With LAK on r²SCAN geometries, we obtain for rutile GeO2 (P42/mnm) with Ce/(Ce+Ge) = 2.08% (7.5×10²⁰ cm⁻³) (neutral-dopant supercell, cell held at the pristine r2SCAN lattice, point symmetry mmm at the site, spin-orbit coupling omitted) (remark: not checked against measurements; another form is close in energy, and other methods may prefer it) a mean energy of the lowest Ce f level in the conduction band (above the valence band edge) of 3.06 eV, a bottom of the lowest Ce f level in the conduction band (above the valence band edge) of 3.00 eV, a top of the lowest Ce f level in the conduction band (above the valence band edge) of 3.13 eV, a filling of the lowest Ce f level in the conduction band of 0.0 % and a share on Ce of the lowest Ce f level in the conduction band of 97 %.